{"compound": "Si3N4(0001) (β phase, NH2: 6.0 nm⁻², NH: 6.0 nm⁻²)", "system": "N atom (in C4H13N2Si; bonded to 2 C and Si) of the adsorbed product of the step N-SiH2(NEt2)* + NH2 → N-SiH(NH2)(NEt2)* + H (earlier: SiH2(NEt2)2 binds at N-H and loses NEt2 as HNEt2), at a coverage of 0.67/nm²", "method": "PBEsol ΔSCF on r2SCAN+rVV10 geometries", "remark": "not checked against measurements; the product may have lower forms", "N 1s CLS vs. N bonded to 2 C and Si in gaseous SiH2[N(C2H5)2]2 [eV]": -1.08}